Simulation summary

Q: What does GGA-PBEsol give for the (010) surface of NbW3 (Cmmm) (6.8 Å film)?
A: The surface energy is 3.43 J/m^2.

Task: estimate the SevenNet-l3i5+D3(BJ) (machine-learned potential) result for the cubic Cs₂NaScF₆ (1 1 0) surface (No. 225) (12.1 Å film).
Answer: surface energy 0.50 J/m^2

Task: estimate the WC result for the (1 1 0) surface plane of tetragonal niobium phosphide (NbP) (No. 109) (3.5 Å film) (remark: doubtful: it includes the strain energy of another functional's geometry).
Answer: surface energy 2.42 J/m^2

Q: What does LDA give for the trigonal Cu₂Al₃ (101̄0) surface (No. 164) (10.8 Å film)?
A: The surface energy is 1.71 J/m^2.

Q: What does SevenNet-0+D3(BJ) (machine-learned potential) give for the orthorhombic GeSi₃O₈ (1 0 0) surface (No. 65) (9.1 Å film)?
A: The surface energy is 1.63 J/m^2.

Task: estimate the LDA result for the (100) surface of MgSiO3 (C2/m) (20.7 Å film) (remark: doubtful: it includes the strain energy of another functional's geometry).
Answer: surface energy 1.47 J/m^2

Q: What does LDA give for the B11 TiCu (0 0 1) surface (11.7 Å film) (remark: doubtful: it includes the strain energy of another functional's geometry)?
A: The surface energy is 3.13 J/m^2.

Q: What does AM05 give for the (001) surface of galena (PbS) (Fm-3m) (12.0 Å film)?
A: The surface energy is 0.15 J/m^2.